Simulation summary

ordered Sr3Al2As0.5P3.5 in No. 1 | LDA (remark: doubtful: it includes the strain energy of another functional's geometry) | E_mix (ref. Sr3Al2P4 and Sr3Al2As4, both C2/c) -3.143 meV atom⁻¹